{"formula": "bare W(110)", "case": "Cl atom (bonded to 3 W of the surface; one of 2 alike) of reacted SOCl2 (split into S (on W), O (on W) and 2 × Cl (on W)), coverage 0.88 per nm²", "xc": "PBEsol ΔSCF on r²SCAN+rVV10 geometries", "remark": "not checked against measurements; other products may be lower", "BE(Cl 2p3/2) + Φ(adsorbate-free surface) − BE(Cl 2p3/2, Cl bonded to S in SOCl₂ gas) [eV]": -1.83}